Simulation summary

Compound  Space group  Case  Method  Calculated smallest direct gap [eV]
VCdAgSO3  No. 1  -  TASK  2.417
B6Sb5P  No. 157  applied [11-20]–[0001] shear of +1.5%  DFT-HSE06  1.659